First-principles data

Task: estimate the r2SCAN meta-GGA result for a Zn atom (neighbours O at 1.83, 1.86 and 2.00 Å; nearest metal Ga at 3.02 Å; 4.0 Å from the defect) at an O vacancy (charge +1; the missing O was bonded to 1 Ga and 2 Zn; nearest metals Ga at 1.6 Å, Zn at 2.0 Å, Zn at 2.4 Å, Ga at 2.7 Å and Ga at 2.7 Å) in non-crystalline InGaZnO<sub>4</sub> formed by cooling at 270 kelvin per picosecond (remark: not checked against measurements; a learned potential made the glass; the isotropic part lacks core polarization; this form is never the stable one in HSE06).
Answer: isotropic ⁶⁷Zn hyperfine coupling 23.6 MHz, principal ⁶⁷Zn hyperfine value (smallest in size) 23.1 MHz, principal ⁶⁷Zn hyperfine value (middle in size) 23.4 MHz and principal ⁶⁷Zn hyperfine value (largest in size) 24.2 MHz

Q: What does LAK on r2SCAN geometries give for a Zn atom (neighbours O at 1.93, 1.95, 1.95 and 2.11 Å; nearest metal Zn at 2.75 Å; 3.79 Å from the defect) at an O vacancy (charge +1; the missing O was bonded to 1 Ga and 2 Zn; nearest metals Ga at 1.6 Å, Zn at 1.8 Å, Zn at 2.3 Å, Ga at 3.1 Å and Ga at 3.5 Å) in amorphous ternary oxide containing gallium and zinc in a mole ratio of 1 to 1 (remark: not checked against measurements; a learned potential made the glass; the isotropic part lacks core polarization; this form is never the stable one in HSE06)?
A: The isotropic ⁶⁷Zn hyperfine coupling is -4.7 MHz, the principal ⁶⁷Zn hyperfine value (smallest in size) is -4.3 MHz, the principal ⁶⁷Zn hyperfine value (middle in size) is -4.7 MHz and the principal ⁶⁷Zn hyperfine value (largest in size) is -4.9 MHz.

Task: estimate the HSE06 on r2SCAN geometries result for a Zn atom (neighbours O at 1.93, 1.97 and 2.03 Å; nearest metal Zn at 2.78 Å; 1.8 Å from the defect) at an O vacancy (charge +1; the missing O was bonded to 4 Zn; nearest metals Zn at 1.8 Å, Zn at 2.2 Å, Zn at 2.2 Å, Zn at 2.5 Å and Zn at 3.3 Å) in amorphous ternary oxide containing gallium and zinc in a mole ratio of 1 to 2 (remark: not checked against measurements; a learned potential made the glass; it may ionize in a larger cell; the isotropic part lacks core polarization; this form is never the stable one in HSE06).
Answer: isotropic ⁶⁷Zn hyperfine coupling 211 MHz, principal ⁶⁷Zn hyperfine value (smallest in size) 204 MHz, principal ⁶⁷Zn hyperfine value (middle in size) 207 MHz and principal ⁶⁷Zn hyperfine value (largest in size) 222 MHz

Task: estimate the LAK on r2SCAN geometries result for a Zn atom (neighbours O at 1.85, 1.91 and 2.02 Å; H at 1.76 Å; nearest metal Zn at 2.85 Å; 1.76 Å from the defect) at interstitial H (charge 0; as H on metal; nearest metals Zn at 1.8 Å, Zn at 1.8 Å, Ga at 2.4 Å, Ga at 2.7 Å and Zn at 3.0 Å) in a-InGaZnO (In:Ga:Zn = 1:3:6) (remark: a learned potential made the glass; the structure isn't a minimum in HSE06; the isotropic part lacks core polarization; this form is never the stable one in HSE06).
Answer: isotropic ⁶⁷Zn hyperfine coupling -46.8 MHz, principal ⁶⁷Zn hyperfine value (smallest in size) -30.0 MHz, principal ⁶⁷Zn hyperfine value (middle in size) -48.7 MHz and principal ⁶⁷Zn hyperfine value (largest in size) -61.8 MHz

Task: estimate the LAK on r2SCAN geometries result for a Zn atom (neighbours O at 1.90, 1.93 and 1.98 Å; nearest metal Ga at 3.08 Å; 2.06 Å from the defect) at an O vacancy (charge +1; the missing O was bonded to 1 Ga and 3 Zn; nearest metals Ga at 1.6 Å, Zn at 2.0 Å, Zn at 2.1 Å, Zn at 2.3 Å and Zn at 3.3 Å) in a-InGaZnO (In:Ga:Zn = 1:1:2) (remark: not checked against measurements; a learned potential made the glass; the isotropic part lacks core polarization; this form is never the stable one in HSE06).
Answer: isotropic ⁶⁷Zn hyperfine coupling 18.1 MHz, principal ⁶⁷Zn hyperfine value (smallest in size) 13.0 MHz, principal ⁶⁷Zn hyperfine value (middle in size) 14.0 MHz and principal ⁶⁷Zn hyperfine value (largest in size) 27.3 MHz

Task: estimate the r2SCAN meta-GGA result for a Zn atom (neighbours O at 1.91, 1.92 and 1.95 Å; nearest metal Zn at 2.69 Å; 2.02 Å from the defect) at an O vacancy (charge +1; the missing O was bonded to 1 In and 4 Zn; nearest metals Zn at 2.0 Å, Zn at 2.0 Å, Zn at 2.0 Å, In at 2.5 Å and Zn at 2.7 Å) in amorphous ternary oxide containing indium and zinc in a mole ratio of 1 to 5 (remark: not checked against measurements; a learned potential made the glass; it may ionize in a larger cell; the isotropic part lacks core polarization; this form is never the stable one in HSE06).
Answer: isotropic ⁶⁷Zn hyperfine coupling 108 MHz, principal ⁶⁷Zn hyperfine value (smallest in size) 100 MHz, principal ⁶⁷Zn hyperfine value (middle in size) 101 MHz and principal ⁶⁷Zn hyperfine value (largest in size) 122 MHz

Q: What does LAK on r2SCAN geometries give for a Zn atom (neighbours O at 1.88, 1.91 and 1.96 Å; nearest metal Zn at 2.99 Å; 2.03 Å from the defect) at an O vacancy (charge +1; the missing O was bonded to 1 Ga and 2 Zn; nearest metals Ga at 1.7 Å, Zn at 1.9 Å, Zn at 2.0 Å, Ga at 3.1 Å and Zn at 3.2 Å) in amorphous ternary oxide containing gallium and zinc in a mole ratio of 1 to 5 (remark: not checked against measurements; a learned potential made the glass; the isotropic part lacks core polarization; this form is never the stable one in HSE06)?
A: The isotropic ⁶⁷Zn hyperfine coupling is 1.6 MHz, the principal ⁶⁷Zn hyperfine value (smallest in size) is -1.8 MHz, the principal ⁶⁷Zn hyperfine value (middle in size) is -4.6 MHz and the principal ⁶⁷Zn hyperfine value (largest in size) is 11.1 MHz.